Calculated properties

When the reaction Hf-O + H2 → Hf-H + H-O of one molecule with one Hf-O bond in glassy Hf2Si2O5N2 (single 2.21 Å bond picked for low TS energy, attacked Hf 6-fold coordinated by O, leaving O 3-fold coordinated by Hf with its other bonds at 99° and 137° to this one) is calculated with r2SCAN on r2SCAN+rVV10 geometries (remark: barely checked against measurements; a learned potential made the glass; other bonds change too; probably about 0.2 eV too low, to judge by coupled cluster on molecules; the search is unsure in glasses with a metal; the attacked bond doesn't fully break; a higher saddle may lie on the way), the ΔE‡ (relative to the separated gas molecule and glass) is 0.82 eV and the activation barrier ΔE‡ referenced to the molecule's most stable precursor state at the bond is 0.93 eV.
When the vapor-phase conversion of Nb(CH3)3Cl2 and NH2 into Nb(CH2)(CH3)2Cl2 and NH3 by an abstraction mechanism is calculated with transition-state theory with Eckart tunneling on PBE0-D3(BJ)//ωB97X-D3(BJ) (remark: not checked against measurements), the log10 k_HPL at 100 °C (k in cm³/molecule/s) is -13.6, the log10 k_HPL at 200 °C (k in cm³/molecule/s) is -13.4, the log10 k_HPL at 300 °C (k in cm³/molecule/s) is -13.2 and the log10 k_HPL at 400 °C (k in cm³/molecule/s) is -13.1.
When P segregated to the coincidence interface between Ru(0001) and N-terminated wurtzite AlN(000-1) (1 solute per 0.76 nm², 4:3 surface unit cell match, twist angle 30°, AlN strain 0.5% and 0.5%) is calculated with DFT (r2SCAN) (remark: not checked against measurements; an idealized interface, with no sites tried inside the AlN), the segregation energy at the most stable site, relative to a substitutional site in bulk Ru (negative = favorable segregation) is -1.78 eV.
We ran rev-vdW-DF2 on P_S in freestanding 1L MoS2 (2H phase, biaxial strain ε = +2%) (remark: such values missed their lab check) and found that its (0/+) CTL above the VBM is -0.28 eV, its (0/+) CTL below the CBM is 1.59 eV, its position of the +1/0 defect transition level relative to E_vac is -6.34 eV, its (-/0) CTL above the VBM is 0.50 eV, its (-/0) CTL below the CBM is 0.81 eV and its position of the 0/-1 defect transition level relative to E_vac is -5.56 eV.
When the reaction CH3CH(CH3)NC(CH2)NCH(CH3)CH3* → CH3CH(CH3)NC(CH)NCH(CH3)CH3* + H* on Co/Si-terminated CoSi2(110) is calculated with harmonic transition-state theory on RPBE//rev-vdW-DF2, the base-10 logarithm of the forward reaction rate constant in s⁻¹ at 200 °C is 6.5, the base-10 logarithm of the forward reaction rate constant in s⁻¹ at 300 °C is 7.7, the base-10 logarithm of the forward reaction rate constant in s⁻¹ at 400 °C is 8.5 and the 300 °C reverse rate constant per site at unit coverages, log10(k/s⁻¹) is 6.5.
When an O atom (neighbours Ga at 1.81 Å (which has 4 O), Ga at 1.85 Å (4 O), Ga at 2.01 Å (4 O); 2.46 Å from the defect) at an O vacancy with one H 2.1 Å away (charge -1; as H on metal; the missing O was bonded to 3 Ga; the metals nearest to the vacant site are Ga at 1.4 Å, Ga at 1.6 Å, Ga at 2.2 Å, Ga at 3.2 Å and Ga at 3.6 Å) in non-crystalline Ga2O3 is calculated with LAK ΔSCF on r2SCAN geometries (remark: not checked against measurements; a learned potential made the glass; metals trap two of the electrons; without the cell's charged background, about 0.2 eV higher per unit of positive charge), the O 1s core-level shift (CLS) from the mean O binding energy in the pristine film is -0.44 eV.
We ran DD-PBE0 on r2SCAN geometries on an interstitial Y in p-OSG (SiCOH), CH3/Si = 2/3 (net charge 0, mean of per-cell minimum-energy sites) (remark: not checked against measurements; the glass is a bond-switching model) and found that its incorporation energy relative to an isolated Y atom is -2.94 eV.
We ran r2SCAN+rVV10 on a Si atom (bonded to 3 H and Si; 2.1 Å above the adsorbate-free surface's top heavy atom) of intact adsorbed Si2H6 on fluorinated monoclinic HfO2(001), with 7.6 bridging F per nm² (coverage 0.95 per nm²) (remark: one of several forms of this termination; the surface is metastable, as it has a lower form) and found that its min. Si-H bond distance is 1.48 Å, its maximum Si–H bond length is 1.51 Å and its Si-Si bond distance is 2.34 Å.
When the magnesium–germanium complex (Mg(Al)–Ge(Al)) in alpha-aluminum oxide (charge +1, spin 1/2, about C1 symmetry, nucleus: Al with 6 O at 1.83 to 2.01 Å, 1.85 Å from the atom with the most spin) is calculated with PBEsol on HSE06 geometries (remark: HSE06, which gave the structure, may spread the hole too far; the isotropic part lacks core polarization), the isotropic hyperfine parameter a for ²⁷Al is -14.6 MHz and the b(²⁷Al) = (A_∥ − A_iso)/2 is 0.41 MHz.
We ran r2SCAN+rVV10//rev-vdW-DF2 on the loss of cyclo[CCH2CH2CHCHCH2CH2CH] from adsorbed Ir(cyclo[CCH2CH2CHCHCH2CH2CH]), leaving adsorbed Ir and adsorbed cyclo[CCH2CH2CHCHCH2CH2CH], on iridium(111) covered beforehand with 3.9 N per nm² (A = 1.03 nm²) (remark: this method puts whole depositions too far uphill; the layer rearranges into a higher form than its reference, and a lower one may exist) and found that its energy of reaction with all species adsorbed separately is 1.67 eV.
When atomic O adsorbed on Ru(10-15) precovered with 1.2 dmbd per nm² (1.69 nm² cell, dmbd: 2,3-dimethylbutadiene) is calculated with rev-vdW-DF2, the q_ads (Bader) is -0.84 e, the adsorption-induced work function change is 0.11 eV and the maximum harmonic vibrational wavenumber of the adsorbate is 549 1/cm.
We ran harmonic transition-state theory on optB88-vdW//rev-vdW-DF2 on dissociation of adsorbed AlI into adsorbed Al and I on Al/Co-terminated CoAl(110) precovered with 5.5 P per nm² (A = 0.91 nm²) (remark: the same calculation in rev-vdW-DF2 missed its lab check on clean surfaces' barriers) and found that its 300 °C reverse rate constant per site at unit coverages, log10(k/s⁻¹) is 9.9 and its log10 of the reactive sticking probability at 300 °C is 0.0.
We ran r2SCAN ΔSCF on r2SCAN+rVV10 geometries on a surface Zn atom (bonded to 3 O, and to Cl of the adsorbate; 1.3 Å below the adsorbate-free surface's top heavy atom) beside the adsorbed product of the step O-SnCl3* + H2O → O-SnCl2(OH)* + HCl (earlier: SnCl4 binds at O-H and loses Cl as HCl) on hydroxyl-terminated wurtzite ZnO(0001) with bridging OH at a surface density of 5.6 nm⁻² (adsorption density 0.92 nm⁻²) (remark: its lab check passed, but had no case like this; the slab has an unscreened polarization field; the slab's own field lowers the top's lines by roughly 0.2 eV against the substrate's; the product may have lower forms) and found that its Zn 2p3/2 binding energy shift relative to the substrate peak is 0.16 eV and its initial-state Zn 2p3/2 chemical shift referenced to the substrate signal is 0.12 eV.
When a single W adatom on 1 ML pseudomorphic Ru/Cu(111) is calculated with r2SCAN+rVV10 (remark: not checked against measurements; the adatom is metastable, as it's lower once it enters or rearranges the surface; it may sink or react before it hops; the adatom is partly embedded, or the surface buckles under it; the slab's magnetism may be an artefact; the added element's arrangement is assumed), the E_a for hopping along the fast-diffusion direction is 0.790 eV and the E_exch, barrier for swapping with a top-layer atom is 0.936 eV.
We ran r2SCAN ΔSCF on HSE06 geometries on an O atom (bonded to 2 Zr at 2.11 to 2.24 Å and 2 Hf at 2.15 to 2.17 Å; 2.5 Å from the defect's centre; 5.2 Å into the orthorhombic Hf0.5Zr0.5O2 from the interface) at an O vacancy (charge -2; 4.5 Å into the orthorhombic Hf0.5Zr0.5O2 from the interface) in a stack of layer of (100)-oriented o-Hf0.5Zr0.5O2 with an amorphous SiO2 underlayer (remark: atoms' shifts narrowly missed their lab check; one small model of the interface; the alloy is an ordered stand-in) and found that its O 1s core-level shift vs. the average line in pristine orthorhombic Hf0.5Zr0.5O2 is 0.16 eV.
When the reaction F* + SiMe3* → SiMe3F (ligand's removal by a reducing agent's fragment; following SiMe3F → SiMe3* + F*; the grafted Si is bonded to three W of the surface) on clean W(110) (surface supercell of 1.13 nm²) is calculated with rev-vdW-DF2//r2SCAN+rVV10 (remark: not checked against measurements; a higher saddle may lie on the way; other bonds change too), the max(E_j − E_i) over all states i and later states j of the reaction path, including the desorbed state is 1.05 eV.
We ran DFT (r2SCAN) on an O atom (bonded to 2 In and 1 Ga; 2.88 Å from the defect) at an O vacancy with one H 2.3 Å away (charge -1; as H on metal; the missing O was bonded to 3 In; the metals nearest to the vacant site are In at 1.3 Å, In at 2.0 Å, In at 2.5 Å, In at 3.7 Å and In at 3.8 Å) in amorphous In-Ga oxide (In:Ga = 3:1) (remark: such values missed their lab check; a learned potential made the glass; the structure isn't a minimum in HSE06; it may ionize in a larger cell; metals trap two of the electrons, and in HSE06 such forms are almost never as stable as charge +1) and found that its ¹⁷O quadrupole coupling constant (C_Q) is 5.16 MHz and its asymmetry parameter of the nuclear quadrupole interaction is 0.29.
We ran DFT (r2SCAN) on Si,Sn co-doped antipolar orthorhombic Pbca ZrO2 with 6.25% Si and 6.25% Sn on the cation sites (cell and ions relaxed to zero stress, single Zr28Si2Sn2O64 SQS cell) (remark: not checked against measurements; the monoclinic phase is strongly distorted; a more distorted form of the stress-free monoclinic phase is lower) and found that its energy relative to the monoclinic phase is 68.3 meV per formula unit.
We ran LAK on r2SCAN geometries on a Ga atom (bonded to 4 O; 3.64 Å from the defect) at an O vacancy holding one H (charge +1; as H on metal; the missing O was bonded to 1 In and 2 Ga; nearest metals Ga at 1.6 Å, Ga at 2.0 Å, In at 2.5 Å, Ga at 3.3 Å and Ga at 3.6 Å) in amorphous In-Ga-O with In:Ga = 1:5 (remark: such values missed their lab check; a learned potential made the glass; the sign means little, as η is near 1) and found that its NQCC C_Q for Ga-71 is -11.0 MHz.
When the third intermediate in the aqueous cleavage of the Si-N bond of Si(NHSiH3)F2-NHSiH3 (a cluster model of silicon nitride) by HF2⁻ with NH4⁺ (3 further explicit waters, etchant at 1 mol/L, its parts already together, associative path; at this point: adduct) is calculated with B3LYP-D4/C-PCM, the r(Si–N_leaving) is 1.808 Å.
When an added W atom in a-GeSe (in charge state +1, E_F = (E_VBM + E_CBM)/2, averaged over the most favourable site per cell) is calculated with r2SCAN+rVV10 on r2SCAN geometries (remark: not checked against measurements; a learned potential made the glass), the incorporation energy with respect to bulk W is 1.14 eV and the incorporation energy relative to an isolated W atom is -7.22 eV.
When a C atom (in C8H13Pt; bonded to H and 2 C; C-C 1.37 to 1.45 Å) of reacted Pt(MeCp)Me3 (split into C8H13Pt (on Ge and Si) and CH3 (on Si)) on bare Si0.5Ge0.5(100), with buckled dimers (p(2×2)) (coverage 0.82 per nm²) is calculated with r2SCAN ΔSCF on r2SCAN+rVV10 geometries (remark: not checked against measurements; one random arrangement of the alloy; other products may be lower), the initial-state part of the C 1s shift (relative to C bonded to H, 2 C and Pt in gaseous Pt(MeCp)Me3, a mean over 2 such atoms) is 0.99 eV.
When the substitutional-interstitial Si-O pair (Si on the Cu site) in CuAl2 (copper dialuminide) [I4/mcm] (θ phase, supercell of 96 sites, pair separation 3.09 Å, 2 common host neighbours, O coordinated by 4 Al) is calculated with DFT (r2SCAN), the change in total relaxation volume on association of the two defects is 0.1 Å3, the largest shift in position of any host atom is 0.21 Å, the q_Bader(Si) is -2.06 e, the closest Si-Cu contact is 2.34 Å, the displacement of Si from the ideal lattice site is 0.12 Å and the q_Bader(O) is -1.82 e.
We ran rev-vdW-DF2 on the net deposition reaction Mo(C6H6)2 (g) + 2⁄3 Si3H8 (g) -> MoSi2 (s) + 2 C6H6 (g) + 8⁄3 H2 (g) (remark: this method missed its lab check, putting depositions too far uphill) and found that its reaction energy (electronic) is -3.39 eV, its Gibbs free energy of reaction at 200 °C and 1 bar partial pressure of each gas is -5.08 eV, its Gibbs free energy of reaction at 300 °C and 1 bar partial pressure of each gas is -5.41 eV and its Gibbs free energy of reaction at 400 °C and 1 bar partial pressure of each gas is -5.74 eV.